{"compound": "Sc2ZnAl3", "space_group": "R-3m", "method": "HISS", "cell volume per atom [Å^3/atom]": 17.7}